Simulation summary

In₂PdRh₃Y₂ (P3m1, #156) | r2SCAN | bulk modulus K: 120 GPa
AgRb₃F₇ (P4/mbm, #127) | HSE06 | max abs(m) in Ag atomic spheres: 0.39 Bohr magnetons | max abs(m) in F atomic spheres: 0.16 Bohr magnetons
Fe₄ScB (P6/mmm, #191) | r2SCAN | 11 component of the elastic stiffness tensor in Voigt notation: 274 GPa | 12 component of the elastic stiffness tensor in Voigt notation: 102 GPa | 13 component of the elastic stiffness tensor in Voigt notation: 98.3 GPa | 33 component of the elastic stiffness tensor in Voigt notation: 321 GPa | 44 component of the elastic stiffness tensor in Voigt notation: 88.5 GPa
PuPbK₂Se₄ (P2/m, #10) | r2SCAN+rVV10 | Bader partial charge averaged over K sites: 0.80 e | Bader partial charge averaged over Pb sites: 0.96 e | Bader partial charge averaged over Pu sites: 1.83 e | Bader partial charge averaged over Se sites: -1.10 e
Au₂Cu₅Pt (I4/mmm, #139) | r2SCAN | mean ε2 over 800–2500 nm (interband only, no Drude term): 28
NbSnTe₂ (P-6m2, #187) | r2SCAN+rVV10 | calculated VBM–CBM gap: 0.00 eV
Hf3Co4Zn (R-3m) | r2SCAN | volume per atom: 14.6 Å^3/atom
Ir₂Ni₂Co₃ (C2/m, #12) | r2SCAN | minimum cobalt–iridium bond distance d_min: 2.52 angstrom | minimum cobalt–nickel bond distance d_min: 2.52 angstrom | Co–Co nearest-neighbor distance: 2.54 angstrom
C₅H₄CdN₂O₅ (P2₁/c, #14) | r2SCAN+rVV10 | E_f: -0.74 eV per atom
AcPmS₃ (Pnma, #62) | r2SCAN+rVV10 (remark: 4f levels left out) | energy above hull (E_hull): 0.0 meV per atom | ρ_calc: 6.13 g/cc | formation enthalpy with spin-orbit coupling: -2.481 eV per atom
Al₃CuLa (I4mm, #107) | r2SCAN | bulk modulus K: 86 GPa
NiPS (P2₁/c, #14) | r2SCAN | real dielectric function ε1(633 nm): 4.8 | imaginary part of the dielectric constant at a wavelength of 633 nm: 17
InPt₂Mg₃ (Cmmm, #65) | r2SCAN | unscreened plasma energy of the conduction electrons: 6.08 eV | lowest principal unscreened plasma frequency: 5.80 eV | energy of the lowest plasmon mode: 12.92 eV | −ε1/ε2 at 633 nm: 0.81 | solar absorptance of an opaque sample: 29 % | fraction of daylight transmitted by a 10-nm-thick film: 30 %
Ta₂Sm₄Na₂K₂O₁₃ (C2/c, #15) | r2SCAN shifted to the HSE06 gap | long-wavelength index of refraction: 1.86 | electronic part of the relative permittivity (εel): 3.47 | refractive index at 589 nm: 1.89 | double refraction at long wavelengths: 0.010 | double refraction for 589 nm light: 0.012 | Abbe number: 42
K₂FrSb (Fm-3m, #225) | r2SCAN with spin–orbit coupling | spin-orbit split-off energy: 0.57 eV | magnitude of the valence-band spin splitting: 0.00 meV | k-linear spin-splitting coefficient of the valence band: 0.00 eV Å | spin splitting of the conduction band: 0.00 meV | spin-splitting coefficient α for conduction electrons: 0.00 eV Å
VNbBa₂O₆ (I4/mmm, #139) | HSE06 | calculated direct gap Eg^dir: 1.79 eV
Pd₂MgSc₂ (Immm, #71) | r2SCAN | bulk resistivity times mean free path along the axis where the product is largest: 22.1 ×10⁻¹⁶ Ω m²
Tl2HgSn3Cl8 (R3m) | r2SCAN+rVV10 | Bader partial charge averaged over Tl sites: 0.74 e | Bader partial charge averaged over Hg sites: 0.02 e | Bader partial charge averaged over Sn sites: 1.32 e | Bader partial charge averaged over Cl sites: -0.68 e
C₅H₁₀N₂O (Cc, #9) | r2SCAN+rVV10 | electron DOS effective mass: 4.4 m_e | effective density of states in the conduction band at room temperature: 2.3e+20 per cm³ | energy difference between the first and second conduction bands: 0.00 eV | effective hole mass: 4.3 m_e | hole DOS effective mass: 9.4 m_e | hole effective density of states (Nv) at room temperature: 7.2e+20 per cm³
ordered LiMg₀.₅Zn₀.₅As (P-4m2, #115) | HSE06 | calculated VBM–CBM gap: 1.80 eV
Sr2Pt4Sn3Bi (P-4m2) | r2SCAN | strontium 4d density of states at the Fermi energy per eV per strontium atom: 0.40 | platinum 5d density of states at the Fermi energy per eV per platinum atom: 0.29 | tin 5s density of states at the Fermi energy per eV per tin atom: 0.069 | tin 5p density of states at the Fermi energy per eV per tin atom: 0.53 | bismuth 6s density of states at the Fermi energy per eV per bismuth atom: 0.059 | bismuth 6p density of states at the Fermi energy per eV per bismuth atom: 0.30
IrGe (P6₃/mmc, #194) | r2SCAN | minimum iridium–germanium bond distance d_min: 2.53 angstrom
Sc₃YO₆ (P2₁/m, #11) | HSE06 | calculated VBM–CBM gap: 4.27 eV
RuHoB₂ (Pnma, #62) | r2SCAN | mean ε2 over 800–2500 nm (interband only, no Drude term): 23
PtRhBa₆ (Amm2, #38) | r2SCAN+rVV10 | bulk resistivity times mean free path along the axis where the product is largest: 59.5 ×10⁻¹⁶ Ω m² | current spin polarisation P: 2 %
RhMgSr₂O₆ (I4/m, #87) | r2SCAN | 11 component of the elastic stiffness tensor in Voigt notation: 222 GPa | 12 component of the elastic stiffness tensor in Voigt notation: 83.5 GPa | 13 component of the elastic stiffness tensor in Voigt notation: 106 GPa | 33 component of the elastic stiffness tensor in Voigt notation: 215 GPa | 44 component of the elastic stiffness tensor in Voigt notation: 38.3 GPa | 66 component of the elastic stiffness tensor in Voigt notation: 80.7 GPa
CaPd4ZnAl2 (R-3m) | r2SCAN | calcium 3d density of states at the Fermi energy per eV per calcium atom: 0.34 | palladium 4d density of states at the Fermi energy per eV per palladium atom: 0.18 | zinc 3d density of states at the Fermi energy per eV per zinc atom: 0.009 | aluminum 3p density of states at the Fermi energy per eV per aluminum atom: 0.47
Ca₆S₅ (C2/m, #12) | r2SCAN+rVV10 | 44 component of the elastic stiffness tensor in Voigt notation: 42.0 GPa | 55 component of the elastic stiffness tensor in Voigt notation: 42.6 GPa | 66 component of the elastic stiffness tensor in Voigt notation: 37.2 GPa | 15 component of the elastic stiffness tensor in Voigt notation: -6.9 GPa | 25 component of the elastic stiffness tensor in Voigt notation: 6.8 GPa | 35 component of the elastic stiffness tensor in Voigt notation: 0.2 GPa
Ni₂CoTi₃ (P-3m1, #164) | r2SCAN | volume per atom: 13.4 Å^3/atom
Cu₅PtPd₂ (I4/mmm, #139) | r2SCAN | E_f: -0.13 eV per atom
Pu₂SrS₄ (Cmcm, #63) | r2SCAN+rVV10 | E_f: -2.20 eV per atom
Ga₄CoSm (Cmcm, #63) | r2SCAN | 11 component of the elastic stiffness tensor in Voigt notation: 184 GPa | 12 component of the elastic stiffness tensor in Voigt notation: 48.9 GPa | 13 component of the elastic stiffness tensor in Voigt notation: 74.8 GPa | 22 component of the elastic stiffness tensor in Voigt notation: 160 GPa | 23 component of the elastic stiffness tensor in Voigt notation: 60.9 GPa | 33 component of the elastic stiffness tensor in Voigt notation: 157 GPa